Computed values

We ran PET-OMat-S (machine-learned potential) on WAs2 (space group C2/m, No. 12) and found that its volume per atom is 17 Å³/atom.